Simulation summary

## Nb2Ta2Co6AgIr (R3m), 1 + 1 superlattice
MACE-MPA-0 (machine-learned potential) results
Hill-averaged shear modulus GH: 79.20 GPa
aggregate Young's modulus Y (VRH): 212.4 GPa
second-order elastic constant C11: 368.9 GPa
second-order elastic constant C12: 184.3 GPa
second-order elastic constant C13: 159.6 GPa
second-order elastic constant C33: 280.9 GPa